Computed values

(100) NiAgIn4 surface in I422, No. 97, slab thickness = 13.3 Å
functional: GGA-PBEsol
density of electronic states g(E) within roughly 0.2 eV on either side of the Fermi level: 0.470 states/eV per atom

CsCl-type HfOs
functional: GGA-PBE
density of electronic states g(E) within roughly 0.2 eV on either side of the Fermi level: 0.144 states/eV per atom

CoNiSi2 in Pmn21, (010) surface, 15.5 Å film
functional: GGA-PBEsol
density of electronic states g(E) within roughly 0.2 eV on either side of the Fermi level: 0.556 states/eV per atom

(11-20) CoNiAs2 surface in P-3m1, No. 164, slab thickness = 3.6 Å
functional: r²SCAN
density of electronic states g(E) within roughly 0.2 eV on either side of the Fermi level: 0.468 states/eV per atom

Mn in P4132, (001) surface, 5.9 Å film
functional: DFT-LDA
remark: doubtful
density of electronic states g(E) within roughly 0.2 eV on either side of the Fermi level: 1.543 states/eV per atom

(010) TiNbSi4 surface in Amm2, No. 38, slab thickness = 7.0 Å
functional: GGA-PBEsol
density of electronic states g(E) within roughly 0.2 eV on either side of the Fermi level: 0.487 states/eV per atom

(001) indium metal surface in Fm-3m, No. 225, slab thickness = 21.1 Å
functional: GGA-PBE
remark: doubtful
density of electronic states g(E) within roughly 0.2 eV on either side of the Fermi level: 0.455 states/eV per atom

(100) LaAuAl3 surface in I4mm, No. 107, slab thickness = 4.4 Å
functional: GGA-PBEsol
density of electronic states g(E) within roughly 0.2 eV on either side of the Fermi level: 0.614 states/eV per atom

GeNiSi, (110) film, about 8 Å thick, with Fe for the outermost Si
functional: GGA-PBE
density of electronic states g(E) within roughly 0.2 eV on either side of the Fermi level: 0.563 states/eV per atom
spin polarisation near the Fermi level: -18.43 %
maximum site-projected spin moment: 2.870 μ_B

W3Ge2Si4 in C2/m, No. 12
functional: GGA-PBE
remark: doubtful
density of electronic states g(E) within roughly 0.2 eV on either side of the Fermi level: 0.142 states/eV per atom

(100) D022 VNi3 surface, slab thickness = 3.5 Å
functional: WC
density of electronic states g(E) within roughly 0.2 eV on either side of the Fermi level: 1.589 states/eV per atom

MnP in Pnma, (001) surface, 11.6 Å film
functional: r²SCAN
remark: doubtful
density of electronic states g(E) within roughly 0.2 eV on either side of the Fermi level: 1.137 states/eV per atom

MoIr3 in Pm-3m, No. 221
functional: LDA (VWN)
density of electronic states g(E) within roughly 0.2 eV on either side of the Fermi level: 0.784 states/eV per atom
Fermi-surface average of v_F: 4.688 10⁵ m/s

NiCuZn2 in Pmmm, No. 47
functional: GGA-PBEsol
density of electronic states g(E) within roughly 0.2 eV on either side of the Fermi level: 0.398 states/eV per atom
Fermi-surface average of v_F: 6.674 10⁵ m/s
polycrystalline shear modulus in the Voigt-Reuss-Hill approximation: 52.31 GPa
E_VRH: 140.9 GPa
Poisson's ratio (Voigt–Reuss–Hill average): 0.347
longitudinal acoustic velocity (polycrystalline average): 5.024 km/s

(010) TiTaAl4 surface in Amm2, No. 38, slab thickness = 3.9 Å
functional: optB88-vdW
density of electronic states g(E) within roughly 0.2 eV on either side of the Fermi level: 0.660 states/eV per atom

PdSe2 in Pa-3, (001) surface, 6.2 Å film
functional: GGA-PBE
density of electronic states g(E) within roughly 0.2 eV on either side of the Fermi level: 0.244 states/eV per atom